DFT results

## tetragonal Cu2 O2 Sr1 in I4₁/amd, no. 141
r²SCAN results
formation energy per atom: -1.55 eV/atom

## hexagonal Ca1 In2 in P6₃/mmc, no. 194
TPSS results
D(E) averaged from about 0.4 eV below to about 0.4 eV above EF: 0.190 states/eV per atom

## rhombohedral ordered GaP₀.₂As₀.₄Sb₀.₄(112̄0) surface in R3m, no. 160, 4.1 Å thin film
HSE03 results
calculated Eg^dir: 2.041 eV

## orthorhombic C5 Hf2 Ta3 in Immm, no. 71
PET-OMat-S (machine-learned potential) results
shear modulus (VRH average): 187.5 GPa
Young's modulus (Voigt–Reuss–Hill average): 459.0 GPa

## rhombohedral ordered In₀.₅Ga₀.₅S₀.₅Se₀.₅ in R3m, no. 160
r²SCAN+D3(BJ) results
a-axis lattice constant: 3.798 angstrom
c-axis lattice parameter: 48.56 angstrom
crystallographic density Dx: 4.854 g/cm³
average distance from each atom to its closest neighbor: 2.493 angstrom
average spacing between neighboring layers: 8.093 angstrom

## trigonal Br1 I1 Mg1 in P3m1, no. 156, atomically thin sheet, 3-layer-thick film
DFT-LDA results
remark: doubtful
E_vac − E_VBM: 6.26 eV

## monoclinic ordered Hf₀.₅Ti₀.₅O₂(010) surface in P2₁/m, no. 11, 3.6 Å thin film
GGA-PBE results
average distance from each atom to its closest neighbor: 1.874 angstrom
z_max − z_min of the slab's atomic positions: 2.623 angstrom
smallest interatomic separation: 1.810 angstrom

## trigonal Au2 Cu1 in P3̄m1, no. 164
GGA-PBE results
formation energy per atom: -0.01 eV/atom